Simulation summary

formula  symmetry  functional  E_surf [J m-2]
(10-11) Pt3Ho7 surface  P6_3mc  r²SCAN  1.14
(101) InTlPtPdBa surface  P4/nmm  r²SCAN  0.73